Simulation summary

| Compound | System | Theory | Remark | d_Ta-H [Å] | Distance from Ta to its nearest bonded N neighbour [Å] | Longest Ta–N bond [Å] |
|---|---|---|---|---|---|---|
| bare cubic TaN(100), distorted | surface Ta atom (bonded to H and 5 N; 0.5 Å below the adsorbate-free surface's top heavy atom) beside reacted EtCOOH (split into C3H5O2 (on Ta) and H (on Ta)), coverage 0.65 per nm² | r²SCAN+rVV10 | the thin slab distorts; the surface is metastable, as it has a lower form; other products may be lower | 1.79 | 2.11 | 2.35 |